Within rev-vdW-DF2, CuAlBr$_4$ (P$\bar{4}$2c) is found to have an enthalpy of formation of -0.85 eV/atom.
Within r²SCAN+rVV10, MgAl$_2$Cl$_6$ (R$\bar{3}$) is found to have an enthalpy of formation of -1.76 eV/atom.
Ge2SiO4(BO3) (P2) was studied in r²SCAN+rVV10, where its enthalpy of formation equals -2.19 eV/atom.
Within r2SCAN meta-GGA, NaReO3 (Pm-3m) is found to have an enthalpy of formation of -1.85 eV/atom.